formula, symmetry, system, functional, remark, result
BaTiO3, Amm2, +3% shear strain between [010] and [100], vdW-DF-C09, doubtful, reciprocal of the direction-averaged inverse hole effective mass 1.140 mₑ
Ag2C2N2OS, Pm, -, r²SCAN+D3(BJ), -, reciprocal of the direction-averaged inverse hole effective mass 0.813 mₑ
AtI7Zn4, Cm, -, DFT-HSE06, doubtful, reciprocal of the direction-averaged inverse hole effective mass 0.705 mₑ
Hf2NiPtSi2, R3m, -, DFT (LDA), -, reciprocal of the direction-averaged inverse hole effective mass 0.725 mₑ
Sn2Ta2O7, C2/m, -, DFT-PBEsol, -, reciprocal of the direction-averaged inverse hole effective mass 0.874 mₑ
Ge4PbSi10Sn, Amm2, "(010) plane strained biaxially by +1.5%, remaining dimensions unchanged", DFT-r2SCAN, -, reciprocal of the direction-averaged inverse hole effective mass 0.148 mₑ; strain energy per atom 5.956 meV atom⁻¹; mean in-plane stress σ_∥ (positive = tensile) 2.831 GPa
C8H6N2O2Se4, P-1, pressure: 1.5 GPa, r²SCAN+D3(BJ), -, reciprocal of the direction-averaged inverse hole effective mass 0.337 mₑ
Ga4SiC4, P63mc, -, GLLB-SC, -, reciprocal of the direction-averaged inverse hole effective mass 0.515 mₑ
Sr2ZnO2I2, C2/m, -, r²SCAN-L, doubtful, reciprocal of the direction-averaged inverse hole effective mass 1.593 mₑ
hexagonal boron nitride, -, "(0001) plane strained biaxially by -4.5%, remaining dimensions unchanged", rev-vdW-DF2, doubtful, reciprocal of the direction-averaged inverse hole effective mass 0.948 mₑ
cubic potassium tantalate, -, -, LMBJ, doubtful, reciprocal of the direction-averaged inverse hole effective mass 1.836 mₑ
HfSSe5Sn2, P3m1, -, optB86b-vdW, -, reciprocal of the direction-averaged inverse hole effective mass 0.500 mₑ
MnTiF6, P-1, -, BLYP, doubtful, reciprocal of the direction-averaged inverse hole effective mass 1.589 mₑ
monoclinic ZrO2, P21/c, +2.25% shear strain between [100] and [010], DFT-HSE06, doubtful, reciprocal of the direction-averaged inverse hole effective mass 2.466 mₑ
Al4GaNP4, Imm2, "+2% [001] uniaxial strain, lateral dimensions fixed", TASK, -, reciprocal of the direction-averaged inverse hole effective mass 0.433 mₑ
CdSiO3, Pmma, -, SOGGA, doubtful, reciprocal of the direction-averaged inverse hole effective mass 2.736 mₑ
N2O6Zn, Pa-3, "-2.4% [110] uniaxial strain, lateral dimensions fixed", DFT-PBEsol, -, "reciprocal of the direction-averaged inverse hole effective mass 3.328 mₑ; strain energy per atom 2.124 meV atom⁻¹; uniaxial stress (+ tensile, − compressive) -1.750 GPa"
Fe2NiPtSn4Ta4, I-4, -, DFT-r2SCAN, -, reciprocal of the direction-averaged inverse hole effective mass 1.149 mₑ; G_VRH 85.09 GPa; Hill-averaged Young's modulus 220.0 GPa; elastic tensor component C11 300.2 GPa; elastic tensor component C12 115.4 GPa
Na2PtS2, Immm, uniaxial strain ∥ [010]: -0.8%, optPBE-vdW, -, "reciprocal of the direction-averaged inverse hole effective mass 1.213 mₑ; strain energy per atom 0.385 meV atom⁻¹; uniaxial stress (+ tensile, − compressive) -0.603 GPa"
Se2SnTe4Zn5, P3m1, -, MVS, -, reciprocal of the direction-averaged inverse hole effective mass 0.403 mₑ
RbLi2BrCl2, Immm, +1.6% uniaxial strain along [010], N12-SX, doubtful, reciprocal of the direction-averaged inverse hole effective mass 1.514 mₑ
InScGe2O7, C2, on the lattice of YScGe2O7, revTPSS, -, reciprocal of the direction-averaged inverse hole effective mass 1.377 mₑ
C3S8, P-1, -, GAM, -, reciprocal of the direction-averaged inverse hole effective mass 2.085 mₑ
BeCd4Se5, I-4, -, PBEsol+D3(BJ), -, reciprocal of the direction-averaged inverse hole effective mass 0.226 mₑ